EV93 run on CScSeY(11-20) surface (space group No. 160), 8.9 Å thick film finished: theoretical smallest direct gap = 0.816 eV
HSE06 run on AgIn₂NaTe₄(100) surface (space group No. 121), 12.8 Å thick film finished: theoretical smallest direct gap = 1.270 eV
PBEsol run on AsB₅P₂Sb₂(100) surface (space group No. 5), 15.3 Å thick film finished: theoretical smallest direct gap = 0.401 eV
AM05 run on ordered In₀.₅Ga₀.₅As(100) surface (space group No. 115), 10.4 Å thick film finished: theoretical smallest direct gap = 0.780 eV; vs measured: bulk In0.5Ga0.5As (alloy, F-43m): band gap = 0.81 eV